| formula | symmetry | method | theoretical band gap [eV] |
|---|---|---|---|
| Sr7Ge2Te3 | C2/m | r2SCAN+rVV10 | 0.27 |